ErPdIn in P-62m was studied in r2SCAN meta-GGA, where its formation energy equals -0.91 eV/atom. Within r2SCAN meta-GGA, Li2Ni12P7 in P-6 is found to have a formation energy of -0.61 eV/atom. C_i in baddeleyite (ZrO2) was studied in the study of a defect in HSE06 (with r²SCAN's lattice and size correction), where its defect's donor level by HSE06, below the conduction-band bottom equals 1.62 eV and its defect's deepest level by HSE06, from the nearer band edge equals 2.37 eV. Nb5Al3 in I4/mcm was studied in r²SCAN+rVV10, where its shear modulus equals 67 GPa and its Young's modulus equals 178 GPa. La5Pb4 in Pnma was studied in r2SCAN meta-GGA, where its volume equals 34.8 Å³/atom. the Sc(TeO3)F(010) surface in P21/m was studied in r2SCAN meta-GGA, where its surface energy equals 0.48 J/m2. Within r2SCAN meta-GGA, NdNi2Al3 in P6/mmm is found to have a volume of 16.3 Å³/atom. Within r²SCAN, against HSE06's band edges, Ni_Ta in LiNbO3-type LiTaO3 is found to have a defect's donor level, below the conduction-band bottom of 4.00 eV, a defect's acceptor level, above the valence-band top of 1.38 eV and a defect's deepest level, from the nearer band edge of 2.36 eV. Within DFT (PBEsol), the Zr2VAl3(12-32) surface in R-3m is found to have a surface energy of 2.07 J/m2. Within r²SCAN+rVV10, CuHgInTe3 in Cm is found to have a volume of 31.5 Å³/atom. Be8Ge8SbAs3P12 in C2 was studied in r²SCANh, where its formation energy equals -0.29 eV/atom. RbSn4O8 in I4/m was studied in r2SCAN meta-GGA, where its density equals 6.08 g/cm³, its energy above competing phases equals 44 meV/atom, its cohesive energy equals 4.59 eV/atom and its states at Fermi level equals 0.09 per eV per atom.